Calculated properties

The reaction O-H* + Ru(PhEt)(Et-chd) → O-Ru(Et-chd)(PhEt·H)* (Ru(PhEt)(Et-chd) = (1-ethyl-1,4-cyclohexadiene)(ethylbenzene)ruthenium) on (0001)-oriented 4H-SiC whose topmost Si atoms each carry one OH (0.98 nm² cell) was studied in HSE06-D3(BJ)//r2SCAN+rVV10 (remark: r2SCAN+rVV10 missed its lab check on barriers; a lower path may exist; crowded by its periodic images; on the hexagonally stacked one of this polytype's two terraces), where its surface reaction barrier starting from the adsorbed state equals 2.41 eV and its E<sub>TS</sub> relative to the separated reactants equals 1.48 eV.